formula, symmetry, system, method, remark, bulk modulus B [GPa]
BaSrAuAs, F-43m, -, GGA-PBEsol, -, 45
Cs4Cu4TeSe3, Cm, -, GGA-PBEsol, -, 15
NaAgYInI6, R3, -, PET-OMat-S (machine-learned potential), -, 14
Nb3VGa2C2, P3m1, -, GGA-PBEsol, -, 191
CaLaCoGa, F-43m, -, GGA-PBEsol, not the ground state, 49
Ga4Se7S, P1, -, GGA-PBEsol, -, 24
HgMg4Se2Te3, R3m, -, SevenNet-0 (machine-learned potential), -, 40
Mg4CdZnO6, P2/m, -, GGA-PBEsol, -, 157
NaTlAu2Te2, P-3m1, -, PET-OMAD-S (machine-learned potential), -, 37
Zr3TaN, Pm-3m, -, DFT-LDA, -, 175
Ca2Mg3Cu, R-3m, -, GGA-PBEsol, -, 36
Pb3Ge2Si, Imm2, -, GGA-PBEsol, -, 43
TiSi3O8, Cmmm, -, GGA-PBEsol, -, 273
Zr3Co6AlIn2, Immm, -, GGA-PBEsol, -, 171
BaPbMo2O6, Fm-3m, -, HSE, -, 207
ordered ZnSe0.25Te0.75, P4/mmm, -, HSE, -, 60
Sr3HfTi2Pt6, Cmmm, -, GGA-PBEsol, -, 106
SrMg2Pb2, I4/mmm, -, HSE, -, 32
BaCd2, P6/mmm, -, DFT-LDA, -, 24
Pb2Sn2S3Se, R-3m, -, PET-OMAD-S (machine-learned potential), -, 53
La3Sb2Te, P-3m1, -, r²SCAN, -, 56
Ta2W7, P-3m1, -, EAM (force field), -, 282
Rb4GaBr5, I4, -, PET-OMat-S (machine-learned potential), -, 11
MgMoN2, P6_3/mmc, at 6 GPa, GGA-PBEsol, -, 289
ordered Hf0.5Ti0.5S2, C2/c, -, rVV10, -, 41
Ag2CuGeS4, I-4, -, SevenNet-l3i5 (machine-learned potential), -, 59
Ca2Mg2PAsI2, P2/m, -, GGA-PBEsol, -, 37
Pt2MgGa, P4/mmm, -, GGA-PBEsol, -, 159
MgHgSn2As2P2, C2, -, GGA-PBEsol, -, 57
HfPtSi, Pnma, -, GGA-PBEsol, -, 210
HfPd2O6, P-31m, -, GGA-PBEsol, -, 219
Mg3RhAg2, P4/mmm, -, HSE, -, 76